compound; symmetry; system; method; remark; result
LuRu2P2; I4/mmm; -; r2SCAN; -; net magnetization 0.00 μB/atom
Nd7Ni6In2Sn (001) surface; Amm2; -; r2SCAN; on the second side of (001), next to Nd and Sn; "r2SCAN N2* dissociation barrier 1.58 eV; TS energy for N2 bond scission calculated with the r2SCAN meta-GGA -0.33 eV; r2SCAN dissociative adsorption energy of N2 (adjacent fragments) -2.83 eV"
Ni3ZnSi4As; C2/c; interstitial H; r2SCAN; -; "binding energy of a single interstitial H atom -0.95 eV; effective volume of one added hydrogen atom 5.4 Å³; net cell magnetic moment change ΔM for one added H atom 0.00 μ_B"
In2Nb4N3; R-3m; neutral In vacancy defect; r2SCAN; -; change in total cell magnetization due to one vacancy 0.00 μ_B
LuAcS3; Pnma; -; r2SCAN+rVV10; -; net magnetization 0.00 μB/atom
KCuHfSe3; P21/m; -; r2SCAN; -; net magnetization 0.00 μB/atom
Sb7Te; R3m; -; r2SCAN+rVV10; -; E_f 0.02 eV per atom
Al3NbO4(PO4)2; P2/c; -; r2SCAN; -; r2SCAN electronic dielectric constant 2.51
NaBaBi(BO3)2; P-1; -; r2SCAN+rVV10, without spin-orbit coupling, averaged at 300 K, over all directions; -; average hole effective mass 6.72 m_e
TmIrGa; Pnma; -; r2SCAN; -; B0 141 GPa
MgCd2O3; C2/m; -; HSEsol; -; calculated band gap Eg 1.87 eV
NiAs-type MgTe; P63/mmc; (11-24) surface; r2SCAN+rVV10; -; ionization potential 5.28 eV
B17N15; R3m; -; HSE06; -; "calculated smallest valence-to-conduction band separation at the same k-point 2.47 eV; volumetric mass density 1.83 g/cm³; ΔE vs. competing phases 141 meV atom⁻¹"
LuSbO3; Pnma; -; HSE06; -; calculated band gap Eg 3.60 eV
Hf3GeB4 (10-13) surface; P-6m2; -; r2SCAN; -; surface energy per unit area 2.53 J/m^2
LiScS2; Pmmn; -; r2SCAN+rVV10; -; B0 61 GPa